Calculated properties

* hexagonal lanthanum titanium antimonide La3TiSb5 in P63/mcm: MS-PBEl (remark: doubtful) D(E) averaged from about 0.4 eV below to about 0.4 eV above E_F 0.406 states/eV per atom
* cubic nickel gallium sulfide Ni2GaS4 in Fd-3m: HSE06 hybrid DFT D(E) averaged from about 0.4 eV below to about 0.4 eV above E_F 0.591 states/eV per atom